First-principles data

ωB97X-D3(BJ) run on gaseous ZrCp2Me2⁺, doublet, cation of: bis(cyclopentadienyl)dimethylzirconium finished: shortest Zr–C bond length (central atom to ligand) = 2.236 Å, maximum Zr–C distance (central atom to ligand) = 2.590 Å, angle between two Zr–C bonds = 90 degrees, smallest angle at Zr between C and a Cp ring centroid = 103 degrees, max ∠(C–Zr–Cp) = 109 degrees, ∠Cp–Zr–Cp = 134 degrees
rev-vdW-DF2 run on dissociation of adsorbed CH3CH2CH2CH3 into adsorbed CH3CH2CH2CH2 and adsorbed H on the Ru/Si-terminated (110) surface of CsCl-type RuSi (remark: not checked against measurements) finished: reaction energy with each species adsorbed separately = 0.52 eV
HSE06 run on rutile TiO2 in P42/mnm, Y on Ti's site (remark: the host's gap is unsure; not checked against measurements) finished: (+/−) level relative to the valence band maximum = 0.66 eV, (+/−) level's depth below the conduction band minimum = 2.75 eV
transition-state theory with Eckart tunneling on PW6B95-D3(BJ)//ωB97X-D3(BJ) run on gas-phase reaction Si(OCH3)3(CH2CH2CH3) + SiH(OSiH3)3 → Si(OCH3)2(CH2CH2CH3)(Si(OSiH3)3) + CH3OH, second reactant: a molecular model of a hydride; surface modeled: silica (remark: not checked against measurements) finished: log10 k at 100 °C (high-pressure limit, k in cm³ molecule⁻¹ s⁻¹) = -50.7, log10 k at 200 °C (high-pressure limit, k in cm³ molecule⁻¹ s⁻¹) = -43.5, log10 k at 300 °C (high-pressure limit, k in cm³ molecule⁻¹ s⁻¹) = -38.8, log10 k at 400 °C (high-pressure limit, k in cm³ molecule⁻¹ s⁻¹) = -35.4